Simulation summary

## InScCu2O2Te2 (P4mm)
hybrid DFT (HSE06) results
formation energy: -1.24 eV/atom